First-principles data

compound & space group & system & method & remark & result \\
\hline
Zn5SSe3Te & Imm2 & - & DFT-PBEsol & - & bulk modulus B$_{0}$ 64 GPa \\
ordered Sn$_{0.375}$Si$_{0.125}$Ge$_{0.5}$ & No. 156 & neutral tin monovacancy (V$_{Sn}$) (site 1 of 3), 32 atoms/cell & DFT-PBE & - & electronic DOS in a window of about ±0.4 eV centered on the Fermi energy 0.272 states/eV per atom \\
(001)-oriented tetragonal gamma-lithium aluminium oxide surface & - & slab thickness = 4.7 Å & revPBE+D3(BJ) & doubtful: it includes the strain energy of another functional's geometry & γ$_{surf}$ 2.20 J/m² \\
SnGe5Si2 & P3m1 & neutral Si vacancy (next to 1 Ge and 3 Sn), 32-atom cell, from the pure elements & DFT-PBE & - & energy of formation 1.14 eV \\